Calculated properties

amorphous SiO2 with 4.1 OH per nm², (cyclopentadienyl)tris(dimethylamido)hafnium adsorbed on a full inhibitor layer of trimethoxy(phenyl)silane (bound by SiPh(OMe)3 + H* → SiC8H11O2* + CH4O; 2.1 per nm²), less one molecule per cell,, 1.45 nm² cell, gas at 10 Pa
functional: transition-state theory on optB88-vdW//r2SCAN+rVV10
remark: not checked against measurements; one patch of a glass that a learned potential made; the reference layer relaxed to a lower form; the slab has a lower form; with estimated vibrations
log10(equilibrium coverage) of the molecularly adsorbed species at 250 °C, as a fraction of sites and with reactions neglected: -2.0